First-principles data

amorphous HfO2 with 6.7 OH per nm², after replacing 3.3 OH per nm² by Br, 1.20 nm² cell; RPBE//r²SCAN+rVV10 (remark: a rebuilt layer, which a real surface needn't reach; one patch of a glass that a learned potential made); E_vac(modified) − E_vac(unmodified), each relative to the potential deep in the slab: 1.53 eV
HF-adsorbed InP(110) (surface density 4.1 HF nm⁻², no preadsorbed species), surface area of 1.47 nm² per cell; r²SCAN+rVV10 (remark: a rebuilt layer, which a real surface needn't reach; this method missed its lab check on level shifts); E_vac(modified) − E_vac(unmodified), each relative to the potential deep in the slab: 0.14 eV
S-substituted monoclinic ZrO2(-111) (6.8 O/nm² replaced, initially bare surface), surface area of 1.33 nm² per cell; HSE06//r²SCAN+rVV10; E_vac(modified) − E_vac(unmodified), each relative to the potential deep in the slab: 1.58 eV
mixed H/Br-terminated Si(100)-(2×1), made from the one-H-per-dimer-atom surface by replacing 0.8 H per nm² with Br, surface area of 1.18 nm² per cell; RPBE//r²SCAN+rVV10 (remark: r2SCAN+rVV10 missed its lab check on level shifts); E_vac(modified) − E_vac(unmodified), each relative to the potential deep in the slab: 0.19 eV
initially bare amorphous Al2O3, after adsorbing 7.2 HF per nm², 1.11 nm² cell; rev-vdW-DF2//r²SCAN+rVV10 (remark: a rebuilt layer, which a real surface needn't reach; one patch of a glass that a learned potential made); E_vac(modified) − E_vac(unmodified), each relative to the potential deep in the slab: 0.51 eV
F-substituted GaN(0001) (2.9 OH replaced per nm², top Ga initially 75% OH-capped and 25% H2O-capped), surface area of 1.05 nm² per cell; r²SCAN+rVV10 (remark: the polar slab has an unscreened field; the starting surface has a lower form); E_vac(modified) − E_vac(unmodified), each relative to the potential deep in the slab: 0.43 eV
hydroxylated bixbyite In2O3(111) surface bearing 3.4 bridging OH/nm², after 1.1 OH/nm² were substituted by Br, surface area of 1.78 nm² per cell; HSE06//r²SCAN+rVV10; E_vac(modified) − E_vac(unmodified), each relative to the potential deep in the slab: 0.74 eV
4H-SiC(0001), with one H on each top Si atom, after replacing 12.2 H per nm² by F, surface area of 0.98 nm² per cell; r²SCAN+rVV10 (remark: a rebuilt layer, which a real surface needn't reach; on the hexagonally stacked one of this polytype's two terraces; this method missed its lab check on level shifts); E_vac(modified) − E_vac(unmodified), each relative to the potential deep in the slab: 2.23 eV
initially clean AlN(10-10) after adsorption of 8.6 F atoms per nm², surface area of 0.93 nm² per cell; RPBE//r²SCAN+rVV10 (remark: a rebuilt layer, which a real surface needn't reach); E_vac(modified) − E_vac(unmodified), each relative to the potential deep in the slab: 1.72 eV
initially clean rutile TiO2(110) with 2.6 O atoms per nm² each replaced by 2 Br atoms, surface area of 1.15 nm² per cell; rev-vdW-DF2//r²SCAN+rVV10 (remark: a rebuilt layer, which a real surface needn't reach; sensitive to the slab's thickness); E_vac(modified) − E_vac(unmodified), each relative to the potential deep in the slab: 0.64 eV
hydroxylated wurtzite ZnO(0001) with 5.6 bridging OH per nm², after replacing 3.7 OH per nm² by F, surface area of 1.08 nm² per cell; HSE06//r²SCAN+rVV10 (remark: the polar slab has an unscreened field); E_vac(modified) − E_vac(unmodified), each relative to the potential deep in the slab: 1.77 eV
initially bare (100) surface of MgO after replacing 2.8 O per nm² with 2 Br each, surface area of 1.41 nm² per cell; rev-vdW-DF2//r²SCAN+rVV10 (remark: a rebuilt layer, which a real surface needn't reach); E_vac(modified) − E_vac(unmodified), each relative to the potential deep in the slab: 2.19 eV
a rearranged form of amorphous SiO2 with OH, after replacing 1.4 OH per nm² by Cl, 1.45 nm² cell; r²SCAN+rVV10 (remark: one patch of a glass that a learned potential made); E_vac(modified) − E_vac(unmodified), each relative to the potential deep in the slab: 0.28 eV
a-Si3N4 with mixed NH2/NH termination (restructured, HCl uptake of 3.4 molecules nm⁻²), surface area of 1.16 nm² per cell; rev-vdW-DF2//r²SCAN+rVV10 (remark: a rebuilt layer, which a real surface needn't reach; one patch of a glass that a learned potential made); E_vac(modified) − E_vac(unmodified), each relative to the potential deep in the slab: 0.66 eV
initially clean Ge(100)-p(2×2) with buckled dimers after adsorption of 4.7 Cl atoms per nm², surface area of 1.28 nm² per cell; RPBE//r²SCAN+rVV10 (remark: r2SCAN+rVV10 missed its lab check on level shifts); E_vac(modified) − E_vac(unmodified), each relative to the potential deep in the slab: 1.21 eV
a rearranged form of amorphous InGaZnO4 with OH, after adsorbing 6.9 HF per nm², 1.16 nm² cell; rev-vdW-DF2//r²SCAN+rVV10 (remark: a rebuilt layer, which a real surface needn't reach; one patch of a glass that a learned potential made); E_vac(modified) − E_vac(unmodified), each relative to the potential deep in the slab: 0.48 eV
H-capped Si0.5Ge0.5(100)-(2×1) (one H per dimer atom) after uptake of 3.3 HF per nm², surface area of 1.23 nm² per cell; r²SCAN+rVV10 (remark: a rebuilt layer, which a real surface needn't reach; one random arrangement of the alloy; this method missed its lab check on level shifts); E_vac(modified) − E_vac(unmodified), each relative to the potential deep in the slab: 0.40 eV
HF/β-Ga2O3(010) (reconstructed, initially bare, HF coverage 7.3 nm⁻²), surface area of 1.37 nm² per cell; r²SCAN+rVV10 (remark: a rebuilt layer, which a real surface needn't reach); E_vac(modified) − E_vac(unmodified), each relative to the potential deep in the slab: 0.18 eV